First-principles data

Pb2PoO6 in P-31m; r2SCAN; E_f: -0.95 eV/atom
ordered Ba0.5Ca0.5WO4 in C2/m; HSE06; E_f: -2.64 eV/atom